Simulation summary

Task: estimate the r2SCAN+U result for Cs3Na2PuCl9 (space group P-3m1).
Answer: heat of formation -2.18 eV atom⁻¹

Task: estimate the r2SCAN meta-GGA result for KTeO2Br (space group #11).
Answer: heat of formation -1.35 eV atom⁻¹

Q: What does r2SCAN+rVV10 give for C20H20AgF6N4P (space group #82)?
A: The heat of formation is -0.40 eV atom⁻¹.

Q: What does r2SCAN meta-GGA give for Ca3Ag7Ge4 (space group #12)?
A: The heat of formation is -0.29 eV atom⁻¹.

Task: estimate the r2SCAN meta-GGA result for NpPuO4 (space group #166).
Answer: heat of formation -3.64 eV atom⁻¹

Q: What does r2SCAN meta-GGA give for Zr3Fe3GaGe2 (space group #189)?
A: The heat of formation is -0.53 eV atom⁻¹.

Task: estimate the r2SCAN meta-GGA result for Li4NdHo3Se8 (space group #166).
Answer: heat of formation -1.95 eV atom⁻¹

Task: estimate the r2SCAN meta-GGA result for Mg2GaVO6 (space group #146).
Answer: heat of formation -2.58 eV atom⁻¹

Task: estimate the r2SCAN meta-GGA result for Zr6PdGe2 (space group P-62m).
Answer: heat of formation -0.63 eV atom⁻¹

Q: What does r2SCAN meta-GGA give for TaVNiIr (space group Pmmm)?
A: The heat of formation is -0.43 eV atom⁻¹.

Q: What does r2SCAN meta-GGA give for Au4GaSn (space group #12)?
A: The heat of formation is -0.06 eV atom⁻¹.

Task: estimate the r2SCAN meta-GGA result for WNiPt3 (space group #15).
Answer: heat of formation -0.23 eV atom⁻¹

Task: estimate the r2SCAN meta-GGA result for Sr2Pd4BiSb3 (space group P-4m2).
Answer: heat of formation -0.79 eV atom⁻¹

Q: What does r2SCAN meta-GGA give for Y2MgPtO6 (space group R3)?
A: The heat of formation is -2.72 eV atom⁻¹.

Task: estimate the r2SCAN meta-GGA result for NiAl2Si (space group Pnma).
Answer: heat of formation -0.29 eV atom⁻¹

Q: What does r2SCAN+rVV10 give for C6H14N4O4S (space group #15)?
A: The heat of formation is -0.44 eV atom⁻¹.

Task: estimate the r2SCAN+rVV10 result for C16H15N3O2S (space group #2).
Answer: heat of formation -0.07 eV atom⁻¹

Task: estimate the r2SCAN+rVV10 result for ordered BaBr1.5Cl0.5 (space group #224).
Answer: heat of formation -2.64 eV atom⁻¹

Task: estimate the r2SCAN meta-GGA result for BaAg3 (space group #166).
Answer: heat of formation -0.20 eV atom⁻¹

Q: What does r2SCAN meta-GGA give for Au4SiBi (space group #63)?
A: The heat of formation is 0.06 eV atom⁻¹.

Q: What does r2SCAN meta-GGA give for Ca3AgO (space group #221)?
A: The heat of formation is -1.35 eV atom⁻¹.

Task: estimate the r2SCAN meta-GGA result for LiNpF6 (space group #225).
Answer: heat of formation -3.50 eV atom⁻¹

Q: What does r2SCAN meta-GGA give for ZnAl2(SeO3)4 (space group #7)?
A: The heat of formation is -1.56 eV atom⁻¹.

Q: What does r2SCAN meta-GGA give for AgTi4S8 (space group #166)?
A: The heat of formation is -1.36 eV atom⁻¹.

Q: What does r2SCAN meta-GGA give for Pd3Ag (space group #139)?
A: The heat of formation is -0.02 eV atom⁻¹.

Q: What does r2SCAN meta-GGA give for Zn2PdO4 (space group #91)?
A: The heat of formation is -1.18 eV atom⁻¹.

Task: estimate the r2SCAN meta-GGA result for TiTa2Ge2 (space group P4/mbm).
Answer: heat of formation -0.47 eV atom⁻¹

Task: estimate the r2SCAN meta-GGA result for RhIr2Cu (space group #12).
Answer: heat of formation 0.03 eV atom⁻¹

Task: estimate the r2SCAN meta-GGA result for Ba2CuGa3Ge4 (space group #115).
Answer: heat of formation -0.39 eV atom⁻¹

Q: What does r2SCAN meta-GGA give for K4LaNp3O12 (space group Im-3m)?
A: The heat of formation is -2.96 eV atom⁻¹.

Task: estimate the r2SCAN+rVV10 result for RbTaCl6 (space group C2/c).
Answer: heat of formation -1.89 eV atom⁻¹
In the lab, RbTaCl6 (phase not stated) shows a formation enthalpy of -1363.9 kJ/mol (single crystal, 298 K).

Task: estimate the r2SCAN meta-GGA result for ordered RhSn0.75Ge0.25 (space group #6).
Answer: heat of formation -0.48 eV atom⁻¹